First-principles data

crystal	space group	functional	result
Pt5Cu2Si	Pbam	r2SCAN	real dielectric function ε1(633 nm) -8.0; optical dielectric constant (imaginary part, 633 nm) 21
C8H12BClN4Se2Zn	P-1	r2SCAN+rVV10	E(VB) − E(VB−1) 0.13 eV
LiMg2ScSe4	P2/m	HSE06	theoretical band-gap energy 1.95 eV
CrPd15In4	P4/mmm	r2SCAN	DOS at the Fermi level 0.74 per eV per atom
Bi2ZnNiO6	P21/c	r2SCAN+U	DOS at the Fermi level 0.079 per eV per atom
Fe2Pd8Ge	C2/m	r2SCAN	plasma frequency ωp 3.95 eV; rms band velocity at the Fermi level 4.28 ×10⁵ m/s; ρλ 16.5 ×10⁻¹⁶ Ω m²; minimum plasma energy ħω_p 3.66 eV; maximum Drude plasma frequency 4.31 eV; resistivity–mean free path product along the best axis 15.8 ×10⁻¹⁶ Ω m²
Ca2ScPt4Ga3	P-4m2	r2SCAN	Bader volume averaged over Ca sites 13.7 Å^3; Bader volume averaged over Sc sites 11.0 Å^3; Bader volume averaged over Pt sites 26.7 Å^3; Bader volume averaged over Ga sites 15.7 Å^3
SnSbSe3	P21/m	r2SCAN+rVV10	absorptive part of the interband relative permittivity at 3 eV 26; absorptive part of the interband relative permittivity at 5 eV 6.3